{"formula": "V5MnB8", "sg": "C2", "case": "-1.5% biaxial strain in the (100) plane", "xc": "rVV10", "remark": "doubtful", "largest spin moment on one atom [μB]": 0.025}
{"formula": "HfWTe4", "sg": "Cm", "xc": "r2SCAN+rVV10", "density of states within about 0.2 eV of the Fermi level [states/eV per atom]": 0.615}
{"formula": "Sc3RuCo2Ga3", "sg": "P-62m", "xc": "PBEsol", "remark": "doubtful", "magnetic moment [μB/atom]": 0.06}
{"formula": "CuPd3Mg4", "sg": "Cmcm", "xc": "HSE12s", "remark": "doubtful: it includes the strain energy of another functional's geometry", "energy relative to the I4/mmm order [meV/atom]": -0.065}
{"formula": "YLaO3", "sg": "R-3", "case": "+0.75% biaxial strain in the (11-20) plane", "xc": "r2SCAN", "volume [Å³/atom]": 16.2}
{"formula": "Ga3Ag7", "sg": "C2/m", "xc": "SevenNet-0 (machine-learned potential)", "volume [Å³/atom]": 17.7}
{"formula": "Ni4PdAgIn6", "sg": "P2/m", "xc": "r2SCAN", "formation energy [eV/atom]": -0.21}
{"formula": "Pt4SmBa", "sg": "F-43m", "xc": "r2SCAN", "formation energy [eV/atom]": -0.91}
{"formula": "TiMn2Ga", "sg": "Fm-3m", "case": "on the lattice of TiRu2Ga", "xc": "r2SCAN", "remark": "doubtful", "elastic constant C12 [GPa]": 71.00, "elastic constant C44 [GPa]": 96.31, "largest spin moment on one atom [μB]": 3.153, "Poisson's ratio (Hill average)": 0.229, "longitudinal speed of sound in a polycrystal [km/s]": 5.024, "transverse speed of sound in a polycrystal [km/s]": 2.979}
{"formula": "Ni4CoMn3", "sg": "P4/mmm", "case": "-3% biaxial strain in the (001) plane", "xc": "r2SCAN+SOC", "magnetic moment [μB/atom]": 1.35}
{"formula": "Re3Si", "sg": "Pm-3n", "xc": "HISS", "lowest optical phonon at the zone centre (negative if imaginary) [cm⁻¹]": -61.07}
{"formula": "Ru2La3Ge3", "sg": "C2/m", "xc": "HSE06", "remark": "doubtful: it includes the strain energy of another functional's geometry", "formation energy [eV/atom]": -0.71}
{"formula": "TiAg2N2", "sg": "P-3m1", "xc": "HISS", "elastic constant C33 [GPa]": 219.0, "elastic constant C44 [GPa]": 42.74, "Poisson's ratio (Hill average)": 0.309, "longitudinal speed of sound in a polycrystal [km/s]": 5.616, "transverse speed of sound in a polycrystal [km/s]": 2.951, "elastic Debye temperature [K]": 424.9}
{"formula": "CrV2MoN4", "sg": "P3m1", "case": "P3m1 order with 4% unlike pairs", "xc": "v2-sregTM", "density of states within about 0.4 eV of the Fermi level [states/eV per atom]": 0.442}
{"formula": "Ag3Rb2CsAs2", "sg": "R-3m", "case": "-1.5% biaxial strain in the (0001) plane", "xc": "r2SCAN", "calculated band gap [eV]": 1.48}
{"formula": "CoZrHf2", "sg": "Cmc2_1", "xc": "PBEsol", "density of states within about 0.2 eV of the Fermi level [states/eV per atom]": 1.152}
{"formula": "Zn2Mn2HgSTe4", "sg": "P1", "xc": "r2SCAN", "electron effective mass [m_e]": 0.10}
{"formula": "Al3NiTi", "sg": "P3m1", "xc": "SevenNet-l3i5 (machine-learned potential)", "lowest optical phonon at the zone centre (negative if imaginary) [cm⁻¹]": 115.8}
{"formula": "SrCu2O2", "sg": "I41/amd", "case": "-1% biaxial strain in the (100) plane", "xc": "r2SCAN", "electron effective mass [m_e]": 0.33}
{"formula": "Cd2SrK2Te4", "sg": "C2/m", "xc": "PET-OMat-S (machine-learned potential)", "lowest optical phonon at the zone centre (negative if imaginary) [cm⁻¹]": 33.05}
{"formula": "SiZr3SnO10", "sg": "R3m", "xc": "HSE06", "calculated band gap [eV]": 3.21}
{"formula": "36H-SiC", "xc": "DD-RSH-CAM", "calculated band gap [eV]": 2.92, "lab value": "SiC (6H, P63mc): band gap = 2.86 eV (300 K)"}
{"formula": "AlCuTi2", "sg": "Pmmm", "case": "at 8 GPa", "xc": "r2SCAN", "longest distance from Ti to its first shell of neighbours [Å]": 2.811, "change in volume [%]": -5.446}
{"formula": "K3GaP2", "sg": "C2/c", "xc": "DD-RSH-CAM", "calculated band gap [eV]": 2.67}
{"formula": "Pt4Pd3Co2", "sg": "C2/m", "xc": "PBEsol", "mean distance from the Pt site to its 12 nearest neighbours [Å]": 2.712}
{"formula": "Pt2RuTiSi5", "sg": "P3m1", "xc": "WC", "density of states within about 0.2 eV of the Fermi level [states/eV per atom]": 0.363}
{"formula": "Mn2B3", "sg": "Cmcm", "case": "spins alternating (001) planes", "xc": "r2SCAN", "density of states within about 0.2 eV of the Fermi level [states/eV per atom]": 0.356, "largest spin moment on one atom [μB]": 2.233}
{"formula": "SnMgO2", "sg": "I4mm", "xc": "rev-vdW-DF2", "bulk modulus [GPa]": 63}
{"formula": "RhGe2", "sg": "Fm-3m", "xc": "PET-OMat-S (machine-learned potential)", "bulk modulus [GPa]": 119}
{"formula": "Ga3AlP2As2", "sg": "Fmm2", "xc": "PBEsol+D3(BJ)", "calculated band gap [eV]": 1.21}
{"formula": "B1 GaN", "case": "+1.5% biaxial strain in the (110) plane", "xc": "LDA", "energy relative to the unstrained cell [meV/atom]": 6.873, "mean in-plane stress, positive in tension [GPa]": 8.197}
{"formula": "RbH2I", "sg": "Pmmn", "xc": "PET-MAD-S 1.6+D3(BJ) (machine-learned potential)", "formation energy [eV/atom]": -0.92}